When the aqueous equilibrium [Zn(H2O)6]²⁺ + CH3S⁻ ⇌ [Zn(CH3S)(H2O)4]⁺ + 2 H2O (ligand, in any protonation state: methanethiolate) is calculated with PBE0-D3(BJ)/SMD//B3LYP-D4 with no outer waters (remark: the same calculation in ωB97M-V/SMD missed its lab check; the method's mean absolute error on like measurements is 8.8 log units), the base-10 logarithm of the binding constant K at 25 °C is 17.2. When the reaction RuO4 → RuO3* + O* at a full inhibitor layer of butylphosphonic acid (bound by BuPO3H2 → PC4H10O3* + ½ H2; 5.7 per nm²) on bare (0001) face of ruthenium (surface cell area 1.57 nm²) is calculated with rev-vdW-DF2//r2SCAN+rVV10 (remark: not checked against measurements; from a constrained structure, not a true saddle; includes a rearrangement of the surface; the inhibitors move aside, over an unknown barrier; the reference layer relaxed to a lower form; the top may be a constrained point on the way into the layer), the ΔETS (vs. separated reactants) is 1.72 eV and the transition-state destabilization by the inhibitor (positive if raised), inhibited minus uninhibited surface at their respective best sites is 6.26 eV. We ran PBEsol on Hf0.5Zr0.5O2 in the tetragonal P42/nmc structure with Sc replacing 6.25% of the cations, charge-balanced by vacancies on 1.56% of the O sites (on a (001) polar-phase template at -2% epitaxial strain, in its own energetically favored orientation, one Hf15Zr15Sc2O63 quasirandom configuration) (remark: the same calculation in r2SCAN+rVV10 missed its lab check) and found that its film energy relative to the polar orthorhombic phase (Pca2_1) film is 22.4 meV per formula unit. We ran r2SCAN+rVV10 on the reaction SiH4 → SiH3* + H* on Ge(100)-(2×1), with one H on each dimer atom (1.28 nm² cell) (remark: this method missed its lab check on barriers) and found that its reaction barrier from the adsorbed state is 1.96 eV and its ΔETS (vs. separated reactants) is 1.75 eV. When the reaction O2CH(g) + e⁻ → HCO(g) + O⁻(g) (parent molecule: the neutral radical of the formato ligand) is calculated with B2GP-PLYP-D3(BJ)//ωB97X-D3(BJ) (remark: not checked against measurements), the Eth (thermochemical, 0 K) is 2.67 eV. When the reaction 1/2 H2(g) → H(surface) on H-covered Al(111) at a coverage of 7.3 H atoms/nm², starting from the clean surface (0.83 nm² supercell) is calculated with r2SCAN+rVV10 (remark: this method missed its lab check; a rebuilt layer, which a real surface needn't reach), the mean reaction energy between zero coverage and this coverage is 0.09 eV and the mean ΔE_rxn from 4.8 nm⁻² up to this coverage is -0.05 eV. When 1/2[1-10](111) slip in AlAs (aluminium arsenide) (F-43m) (shuffle set, 3% compressive strain normal to the slip plane, including work against the constant normal stress) is calculated with LDA on r2SCAN geometries (remark: not checked against measurements), the unstable stacking fault energy γ_usf with in-plane relaxation also allowed is 876 mJ/m². We ran optB88-vdW//r2SCAN+rVV10 on the reaction N-H* + HfCp2Me2 → N-Hf(C5H5)2Me* + CH4 (HfCp2Me2 = bis(cyclopentadienyl)dimethylhafnium) on amorphous Si3N4 with 4.3 NH2 and 4.3 NH per nm² (1.16 nm² cell) (remark: not checked against measurements; its edge-sharing tetrahedra may be unusually reactive; one patch of a glass that a learned potential made; the slab has a lower form) and found that its reaction energy with the products still adsorbed, referenced to the separated reactants is -2.18 eV, its reaction energy to the fully separated products, referenced to the separated reactants is -1.92 eV and its desorption energy of the gaseous by-product is 0.26 eV. We ran r2SCAN ΔSCF on r2SCAN+rVV10 geometries on a surface Ta atom (bonded to 5 N, and to Si of the adsorbate; 0.6 Å below the adsorbate-free surface's top heavy atom) beside reacted SiMe3(NHSiMe3) (split into C3H10NSi (on Ta) and C3H9Si (on Ta)) on structurally distorted (100)-oriented cubic TaN with a bare surface (at a coverage of 0.65/nm²) (remark: its lab check passed, but had no case like this; the thin slab distorts; the surface is metastable, as it has a lower form; the slab is probably too thin, so it may be 0.4 eV off; other products may be lower) and found that its XPS chemical shift of Ta 4f7/2 from the substrate component is -0.35 eV, its initial-state contribution to the Ta 4f7/2 core-level shift relative to the substrate peak is -0.44 eV and its final-state (screening) contribution to the Ta 4f7/2 binding energy shift from the substrate line is 0.09 eV. When In-Sb bond breaking by H3PO4(aq) in InSb modeled as an In(OH)2(H2O)-SbH2 cluster (3 additional explicit water molecules, 1 M etchant, pathway in which the metal first binds the incoming group) is calculated with ωB97M-V/SMD//B3LYP-D4 (remark: this method missed its lab check; the change with temperature is unreliable; the metal has fewer neighbors than in many solids, so may react far more easily than its film; the metal may hold too few waters; ωB97M-V's barriers on metals are below measured ones), the Gibbs free energy barrier at 80 °C (largest rise from the reactants or any preceding minimum) is 121.7 kJ/mol, the log10 of the Eyring rate constant per bond (s⁻¹) at 80 °C and 1 M etchant is -5.1, the Gibbs free energy barrier at 160 °C (largest rise from the reactants or any preceding minimum) is 122.4 kJ/mol and the log10 of the Eyring rate constant per bond (s⁻¹) at 160 °C and 1 M etchant is -1.8. We ran PBEsol on a single Cu adatom on Pd(100) (remark: the same calculation in r2SCAN+rVV10 missed its lab check on barriers) and found that its hopping diffusion barrier E_hop along the lowest-barrier direction is 0.770 eV and its Ea (exchange mechanism, adatom with surface atom) is 0.923 eV. We ran B2GP-PLYP-D3(BJ)//ωB97X-D3(BJ) on the gas-phase dissociative ionization e⁻ + Ir(hfac)(C2H4)2 → Ir(C2H4)2 + hfac⁺ (rearranged) + 2 e⁻ (hfac: hexafluoroacetylacetonato) (remark: not checked against measurements) and found that its Eth (thermochemical, 0 K) is 14.36 eV. We ran r2SCAN+rVV10 on an unsupported 4-cation-layer Hf0.5Zr0.5O2 (001) slab cleaved from the monoclinic P21/c phase (lateral cell dimensions optimized, areas counted as cut, Hf and Zr on alternating atomic planes, nothing adsorbed) (remark: not checked against measurements; the film left that phase as it relaxed, and what it became depends on the search) and found that its mean nearest-neighbor cation–anion distance in cation layer 1 from the surface (two-face average) is 2.066 Å and its mean nearest-neighbor cation–anion distance in cation layer 2 from the surface (two-face average) is 2.109 Å. When the 61° (2 4 -3)/(-1 -5 3) asymmetric grain boundary in C54-TiSi2 (with a the shortest axis and c the longest) is calculated with RPBE (remark: not checked against measurements), the GBE is 1.31 J/m2. We ran LDA on polar orthorhombic (Pca21) ZrO2 with Ti on 6.25% of the cation sites (biaxially strained (-2%) (111) film, one Zr30Ti2O64 special quasi-random supercell, monodomain state, direction 1 the long axis and direction 3 the polar axis, with P measured from fluorite) (remark: not checked against measurements) and found that its stiffness matrix element C44 is 88 GPa, its stiffness matrix element C55 is 101 GPa and its stiffness matrix element C66 is 139 GPa. We ran optB88-vdW//rev-vdW-DF2 on the reaction Al(CH3)3F* → Al(CH3)3* + F* on Rh(111) (remark: the same calculation in rev-vdW-DF2 missed its lab check; a bond is so stretched that an adsorbate may be little more than its pieces; a pose with a barely broken bond is lower; only an estimate, as no saddle converged) and found that its forward barrier Ea,fwd, referenced to the adsorbed reactant is 0.45 eV. When a Zn atom (bonded to 4 O at 1.90 to 2.09 Å) in amorphous 1:1:4 indium-gallium-zinc oxide (defect-free, melt-quenched sample 1) is calculated with LAK on r2SCAN geometries (remark: such values missed their lab check; a learned potential made the glass; the sign means little, as η is near 1), the ⁶⁷Zn quadrupole coupling constant (C_Q) is 22.4 MHz. We ran r²SCAN on an In atom (bonded to 4 O; to 5 O without the defect; 2.44 Å from the defect) at an O vacancy (charge +2; the missing O was bonded to 2 In, 1 Ga and 1 Zn; nearest metals Ga at 2.1 Å, Zn at 2.4 Å, In at 2.4 Å, In at 2.6 Å and Ga at 3.2 Å) in amorphous 2:1:2 indium-gallium-zinc oxide (remark: such values missed their lab check, which had only other elements; a learned potential made the glass) and found that its indium-115 quadrupolar coupling C_Q is -270 MHz and its EFG asymmetry parameter η is 0.51. We ran LAK on Ca2InN (Cmcm) (geometry optimized at the r²SCAN level, axis convention a < c < b) and found that its ρ₀λ product along a (constant mean free path approximation) is 18.3 ×10⁻¹⁶ Ω m², its (ρ₀λ)_b, constant mean free path is 462 ×10⁻¹⁶ Ω m², its ρλ along the c axis at constant λ is 35.9 ×10⁻¹⁶ Ω m² and its resistivity-mean free path product ρλ in the constant-λ approximation (from the orientationally averaged conductivity) is 35.4 ×10⁻¹⁶ Ω m². We ran r2SCAN+rVV10 on the reaction Al-O + NH3 → Al-NH2 + H-O of one molecule with one Al-O bond in Zr2Al2O7 with an amorphous structure (at one 1.85 Å bond picked as typical, with the attacked Al bonded to 6 O, and the leaving O to 2 Al and 1 Zr at angles of 111° and 114° to the bond, at the transition state) (remark: a learned potential made the glass; other bonds change too; the attacked bond doesn't fully break) and found that its net charge on the attacked Al by Bader partitioning is 2.50 e, its QTAIM charge of the leaving O atom is -1.52 e, its AIM charge on the nitrogen atom from the reactant molecule is -1.66 e and its Bader charge q(H) of the transferred atom is 0.55 e. We ran LAK on r2SCAN geometries on a Ga atom (bonded to 4 O; 3.85 Å from the defect) at an O vacancy (charge 0; the missing O was bonded to 1 In, 2 Ga and 1 Zn; nearest metals Ga at 1.5 Å, Ga at 1.7 Å, Zn at 2.2 Å, In at 2.4 Å and Ga at 3.5 Å) in glassy InGaZnO4 (remark: such values missed their lab check; a learned potential made the glass) and found that its nuclear quadrupole coupling constant C_Q of ⁷¹Ga is 27.9 MHz. When an O atom (neighbours Ga at 1.92 Å (which has 4 O), Zn at 1.99 Å (4 O), Zn at 2.01 Å (4 O), Zn at 2.07 Å (4 O); 2.55 Å from the defect) at an O vacancy (charge +2; the missing O was bonded to 4 Zn; nearest metals Zn at 2.2 Å, Zn at 2.3 Å, Zn at 2.5 Å, Zn at 2.6 Å and Zn at 2.7 Å) in amorphous 1:3:6 indium-gallium-zinc oxide (1 eV line broadening, absolute energy scale set by the measured peak of ZnO) is calculated with r2SCAN with a full core hole (remark: not checked against measurements; a learned potential made the glass), the X-ray absorption cross-section σ at O K-edge peak 1 of 3 is 1.25 Mb, the oxygen K-edge photoabsorption cross section at peak 2 of 3 is 0.79 Mb and the O K-edge NEXAFS cross section at the 3rd of 3 maxima is 0.47 Mb. When Hf5ZnSb3 (P63/mcm) (DFT-r2SCAN optimised crystal structure) is calculated with LAK, the ⟨vF⟩ is 4.21 ×10⁵ m/s. We ran RPBE on r2SCAN geometries on Mn in solid solution in TiAl3 (titanium trialuminide) (I4/mmm) (chemical potentials bounded by the elemental phases or spontaneous vacancy formation, competing compounds not considered) (remark: the same calculation in r2SCAN missed its lab check; this route is in doubt) and found that its equilibrium activation energy Q for diffusion via Al vacancies in the Ti-rich limit, measured from its lowest-energy site is 2.52 eV and its equilibrium activation energy Q for diffusion via Al vacancies in the Al-rich limit, measured from its lowest-energy site is 4.44 eV. When the reaction 1/2 Br2(g) → Br(surface) on initially bare Ir(111), after adsorbing 11.8 Br per nm² (0.76 nm² cell) is calculated with RPBE//r2SCAN+rVV10 (remark: r2SCAN+rVV10 missed its lab check; a rebuilt layer, which a real surface needn't reach), the mean reaction energy between zero coverage and this coverage is -0.59 eV and the mean ΔE_rxn from 7.9 nm⁻² up to this coverage is -0.02 eV. We ran ωB97M-V//ωB97X-D3(BJ) on the gas-phase ion-pair formation e⁻ + IrCp(NH3) → Ir(NH3)⁺ + Cp⁻ + e⁻ (remark: not checked against measurements) and found that its Eth (thermochemical, 0 K) is 8.44 eV. When gaseous Rh(acac)⁺ (doublet, cation of: (acetylacetonato)rhodium) is calculated with ωB97X-D3(BJ), the Hirshfeld partial charge on rhodium is 0.79 e, the Hirshfeld partial charge on the acetylacetonate (acac) group is 0.21 e, the Hirshfeld Nα − Nβ for the Rh atom is 0.98 and the Hirshfeld spin population on the acetylacetonato ligand is 0.02. When platinum adatom on a free-standing trigonal-prismatic (2H) MoSe2 monolayer is calculated with HSE06 (remark: such sites, shapes and spins missed their lab check), the vertical height of Pt above the outermost atomic layer of the monolayer, charge state 0 is 1.23 Å, the Bader charge of the Pt atom in charge state 0 is -0.17 e, the net spin magnetic moment (q = -1) is 1 Bohr magnetons, the nearest-neighbor Pt–Se distance in charge state -1 is 2.40 Å, the vertical height of Pt above the outermost atomic layer of the monolayer, charge state -1 is 1.35 Å and the Bader charge of the Pt atom in charge state -1 is -0.33 e. When monoclinic P21/c HfO2 with 12.5% of the cation sites substituted by W and 6.25% left vacant for charge compensation (no applied stress, one SQS realization with cell contents Hf26W4O64) is calculated with LDA (remark: not checked against measurements), the short lattice constant of the pseudocubic cell is 5.036 Å, the intermediate pseudocubic lattice constant is 5.118 Å and the longest cell edge in the pseudocubic setting is 5.192 Å. When gaseous Ti(NHMe)(OMe)3 (name: trimethoxo(methylamido)titanium) is calculated with ωB97X-D3(BJ), the maximum O–Ti–O valence angle is 114 deg. We ran LDA on Ga-doped layered hexagonal AlN (50% of cation sites, layers held flat) (no applied stress, one SQS realization with cell contents Al24Ga24N48) and found that its a-axis lattice constant is 3.278 Å and its c-axis lattice constant is 4.384 Å. When an O atom (bonded to 3 Ga and 1 Zn; 3.80 Å from the defect) at interstitial H (charge +1; as a hydroxyl; nearest metals Ga at 2.4 Å, Zn at 2.5 Å, Zn at 2.5 Å, Zn at 2.6 Å and Zn at 2.8 Å) in amorphous Ga-Zn-O with Ga:Zn = 1:2 is calculated with r²SCAN (remark: such values missed their lab check; a learned potential made the glass; includes a lasting rearrangement of the glass), the ¹⁷O quadrupole coupling C_Q (eQV_zz/h) is 2.02 MHz and the EFG asymmetry parameter η is 0.80.